{"compound": "adsorbed V monomer on graphene", "method": "r²SCAN+rVV10", "nearest C neighbor distance at the minimum-energy binding site [Å]": 2.37, "adsorption height at the most stable site, measured from the clean surface's topmost atom [Å]": 1.89, "Bader charge at the most stable site [e]": 0.67, "magnitude of the Hirshfeld atomic spin population N↑ − N↓ of the adatom at the minimum-energy site [Bohr magnetons]": 3.78}